{"formula": "H-passivated Si(001)-(2×1) with +1.5% biaxial in-plane strain", "case": "reaction SiCl2(g) + H* → SiHCl2* (insertion in a surface bond) at a surface Si atom, in-plane supercell area 2.44 nm²", "xc": "transition-state theory on rev-vdW-DF2//r2SCAN+rVV10", "remark": "not checked against measurements", "log10 of the number of barrier crossings per second per free site from the gas at 1 Torr, 400 °C": 0.3, "log10 of the number of barrier crossings per second per free site from the gas at 1 Torr, 600 °C": 0.7, "log10 of the number of barrier crossings per second per free site from the gas at 1 Torr, 800 °C": 0.9, "log10 of the number of barrier crossings per second per free site from the gas at 1 Torr, 1000 °C": 1.1, "lg(k/s⁻¹), adsorbed state → TS, at 400 °C": 7.4, "lg(k/s⁻¹), adsorbed state → TS, at 600 °C": 8.5}
{"formula": "gaseous CuCl", "case": "10 Pa in 100 Pa N2", "xc": "PBE0-D3(BJ)", "remark": "not checked against measurements", "equilibrium monomer fraction at 100 °C (log10, fraction of formula units)": -17.9, "equilibrium monomer fraction at 200 °C (log10, fraction of formula units)": -12.3, "equilibrium monomer fraction at 300 °C (log10, fraction of formula units)": -8.8, "equilibrium monomer fraction at 400 °C (log10, fraction of formula units)": -6.3}